First-principles data

We ran r2SCAN+rVV10 on r2SCAN geometries on Li_i in amorphous Al₃O₃N (Fermi level at mid-gap) (remark: not checked against measurements; a learned potential made the glass) and found that its lowest-energy charge state is 1 e.
When the gas-phase ion-pair formation e⁻ + BMe2(SMe) → BMe(SMe)⁺ + CH3⁻ + e⁻ is calculated with B2GP-PLYP-D3(BJ)//ωB97X-D3(BJ) (remark: not checked against measurements), the thermochemical reaction threshold ΔE(0 K) is 10.60 eV.